First-principles data

C at the Ir(111)/TaN(0001) coincidence interface with N-terminated WC-type TaN, Γ = 1/1.02 atoms/nm², 16:13 interface supercell, twisted by 13.9°, TaN lattice strained 2.7% and 2.7% | DFT (r2SCAN) (remark: not checked against measurements; an idealized interface, with no sites tried inside the TaN; the fracture surfaces are metastable) | energy to move a solute from an interstitial site in bulk Ir to the TaN fracture surface (negative if bound) -0.91 eV
Br_Se defect in a free-standing InSe monolayer | dielectric-dependent range-separated hybrid r2SCAN | equilibrium charge state at midgap 1 e | most positive stable charge state 1 e | lower limit of the stable charge-state range -1 e
Al substituting for Ru at the asymmetric 35.4° grain boundary (1 -4 1)/(-11 -4 5) (Σ27) in CsCl-type RuAl, lowest arrangement found, 7.06 antisite atoms per nm² | LAK + Landauer transport (remark: the same calculation in r2SCAN missed its lab check on pure metals' clean boundaries; a lower structure may exist; may depend on the cell's size) | RA product 3.03 fΩ m² | mean electron reflectivity seen from the (1 -4 1) grain 79.7 % | mean electron reflectivity seen from the (-11 -4 5) grain 80.4 % | Landauer conductance per unit cross-sectional area 0.2640 ×10¹⁵ S/m²
isolated neutral H–In atom pair, ΔE = E_pair − ΣE_atom, lowest electronic state identified | scalar-relativistic Hartree-Fock (remark: not checked against measurements) | pair potential V(r) at r = 0.25 Å 648.3 eV | pair potential V(r) at r = 0.3 Å 441.0 eV | pair potential V(r) at r = 0.35 Å 306.3 eV | pair potential V(r) at r = 0.4 Å 216.4 eV | pair potential V(r) at r = 0.45 Å 155.7 eV | pair potential V(r) at r = 0.5 Å 114.3 eV
2×1-reconstructed (100) face of silicon with one hydrogen atom chemisorbed on every dimer atom, band of the bend of CH bonded to two C and Ru (the 2nd highest in wavenumber of 6 such; one mode per cell) at the reacting site after the step Si-H* + RuCp2 → Si-Ru(C5H5)* + CpH, supercell cross-section 1.2 nm² | rev-vdW-DF2 (remark: the product may have lower forms) | band position (harmonic approximation) 1233 cm-1
amorphous InGaZnO4, O atom (bonded to 3 Ga; 2.94 Å from the defect) at an O vacancy (charge +2; the missing O was bonded to 2 Ga and 1 Zn; nearest metals Ga at 2.3 Å, Zn at 2.6 Å, Ga at 3.0 Å, Ga at 3.4 Å and Zn at 3.4 Å) | DFT (r2SCAN) (remark: not checked against measurements; a learned potential made the glass; without the cell's charged background, about 0.2 eV higher per unit of positive charge; with the core hole its sign may differ) | O 1s XPS binding energy shift (initial-state approximation) referenced to the mean of all O sites in the defect-free film 0.56 eV | initial-state chemical shift of the O 1s XPS binding energy from the same atom's defect-free value 0.42 eV
a free-standing (110) film of 6 cation layers cut from tetragonal (P42/nmc) HfO2, indexed on a 3.6 × 3.6 × 5.2 Å cell, with 3 H2O taken up on each face per 26 Å² cell | r2SCAN+rVV10 (remark: not checked against measurements) | ECN of cation layer 1 from each surface, averaged over the two sides 7.7 | ECN of cation layer 2 from each surface, averaged over the two sides 6.3 | ECN of cation layer 3 from each surface, averaged over the two sides 6.9
otherwise H-covered 4H-SiC(000-1) with bilayer steps, reaction N2(g) → N2* (addition to dangling bonds; one N atom bonds to each site) at two neighbouring atoms of a step's edge (bare Si and bare Si), 2.62 nm² cell | rev-vdW-DF2//r2SCAN+rVV10 (remark: not checked against measurements; a structure isn't fully relaxed; its electronic state is in doubt) | adsorption energy before reaction, E(adsorbed) − E(separated) -0.12 eV | reaction energy with the separated reactants as the zero of energy, to the product -0.66 eV